Calculated properties

Within GW (G0W0@PBE), AlSb is found to have a calculated minimum direct energy gap of 2.338 eV. Experimentally, AlSb (F-43m) has a smallest direct gap of 2.22 eV (zincblende).
Within DFT-r2SCAN, nitratine (NaNO3) [R-3c, #167] is found to have a calculated minimum direct energy gap of 3.849 eV.
2H-Si was studied in HSE06@PBE, where its calculated minimum direct energy gap equals 1.686 eV. Experiment gives Si (diamond, Fd-3m) a smallest direct gap of 3.4 eV (approximate).
AlBN2 [P3m1, #156] was studied in DFT-PBEsol, where its calculated minimum direct energy gap equals 5.018 eV.